DFT results

At the MS0 level, AlAgMgSe3 (Cm) (uniaxial [010] strain of -1%) shows a calculated smallest direct gap of 1.485 eV.

At the r2SCAN level, Be5Hg3S7Se (P3m1) ((10-10) biaxial strain, ε_∥ = +2.4%, ε_⊥ = 0) shows a calculated smallest direct gap of 0.464 eV.

At the rev-vdW-DF2 level, 1T-germanium disulphide (P-3m1) shows a calculated smallest direct gap of 1.126 eV.

According to SCAN, InSiP (R3m) has a calculated smallest direct gap of 1.168 eV.

At the mBEEF level, Ca2SnO4 (Pnma) shows a calculated smallest direct gap of 3.082 eV. When Ca2SnO4 (Pbam) is measured, the band gap is 5.05 eV.

At the GW (G₀W₀@r2SCAN) level, SnMg2Ge2O8 (C2/m) shows a calculated smallest direct gap of 5.645 eV.

At the GLLB-SC level, orpiment (arsenious sulfide) (P2_1/c) ((010) biaxial strain, ε_∥ = +2%, ε_⊥ = 0) shows a calculated smallest direct gap of 3.398 eV. Experiment gives unstrained As2S3 (phase not stated) a smallest direct gap of 2.9 eV (single crystal, optical absorption and reflectivity).

At the r2SCAN level, Ga3N2As (R32) shows a calculated smallest direct gap of 2.102 eV.

According to HSE06, HgBH5 (C2/c) (remark: doubtful: two programs disagree under PBEsol) has a calculated smallest direct gap of 1.548 eV.

According to GW (G₀W₀@r2SCAN), C2F4 (P21/c) (at 6 GPa) has a calculated smallest direct gap of 9.314 eV.

According to HSE06, Cu2NaSbS4 (I-42m) (lattice parameters set to AgCu2SbS4 values) has a calculated smallest direct gap of 1.344 eV.

According to LDA+U, C6H8Cl2N2Ni (P2/c) (pressurized to 3 GPa) has a calculated smallest direct gap of 2.463 eV.

According to r2SCAN, ZrGeSiN4 (Imma) ((001) biaxial strain, ε_∥ = +1%, ε_⊥ = 0) has a calculated smallest direct gap of 0.906 eV.

According to DD-RSH-CAM, C3H4I2O2 (P2_1/c) (pressurized to 0.5 GPa) has a calculated smallest direct gap of 5.468 eV.

At the GW (G₀W₀@r2SCAN) level, In2Ga4SeS5 (Cm) (+1.8% shear strain between [010] and [100]) shows a calculated smallest direct gap of 2.275 eV.

According to HSE06+D3, C6H4INO2 (P-1) (pressurized to 1.5 GPa) has a calculated smallest direct gap of 3.370 eV.

At the DD-RSH-CAM level, C12H10Br2CdN2O4 (P-1) shows a calculated smallest direct gap of 5.288 eV.

According to HSE06, GaAlFe2K2H12 (C2) (+1.5% biaxial strain parallel to (001)) has a calculated smallest direct gap of 3.527 eV.

According to LDA, Ga3SbSe2Te4 (Pm) has a calculated smallest direct gap of 0.526 eV.

According to evGW0@r2SCAN, Ga3ScC3 (P6_3/mmc) has a calculated smallest direct gap of 2.615 eV.

According to HSE06, RbCs2AsF6 (Fm-3m) (-2.4% biaxial strain parallel to (110)) has a calculated smallest direct gap of 5.874 eV, an energy relative to the unstrained cell of 4.567 meV/atom and a mean in-plane stress, positive in tension of -1.345 GPa.

At the HSE06 level, Zn2Be4Se5Te (P3m1) ((0001) biaxial strain, ε_∥ = +1%, ε_⊥ = 0) shows a calculated smallest direct gap of 2.832 eV, an energy relative to the unstrained cell of 1.769 meV/atom and a mean in-plane stress, positive in tension of 1.593 GPa.

At the HSE12+SOC level, C4H5BrN2O (P-1) (at 3 GPa) shows a calculated smallest direct gap of 5.014 eV and a hole mass (harmonic mean over directions) of 2.266 m_e.

According to RS-DDH, SOI2 (P21/m) has a calculated smallest direct gap of 2.067 eV.

At the HSE06 level, La2Ba2O5 (P4/mmm) shows a calculated smallest direct gap of 3.337 eV.

At the DD-r2SCANH level, Na2CsSbSe4 (I-42m) (uniaxial [100] strain of -0.8%) shows a calculated smallest direct gap of 3.443 eV.

At the HSE06 level, BeCaSbH (P3m1) shows a calculated smallest direct gap of 2.523 eV, a shear modulus (Hill average) of 42.61 GPa, a Young's modulus (Hill average) of 101.8 GPa, an elastic constant C11 of 135.7 GPa, an elastic constant C12 of 31.92 GPa and an elastic constant C13 of 23.07 GPa.

According to B1WC, SnGe4Si7 (P3m1) (+3% biaxial strain parallel to (0001)) has a calculated smallest direct gap of 0.580 eV.

At the HSE12s level, CdTe (R-3m) shows a calculated smallest direct gap of 1.546 eV. In the lab, CdTe (sphalerite, F-43m) shows a band gap of 1.5 eV (at Γ).

According to evGW0@r2SCAN, AlCr (Fd-3m) ((110) biaxial strain, ε_∥ = +3%, ε_⊥ = 0) has a calculated smallest direct gap of 0.988 eV.

At the GLLB-SC level, MgScAlTe4 (I-4) (-1% uniaxial strain along [110]) shows a calculated smallest direct gap of 2.902 eV.

According to HSE06, CuYGeS3 (P2_1/m) (lattice parameters set to YCuSnS3 values) has a calculated smallest direct gap of 2.103 eV.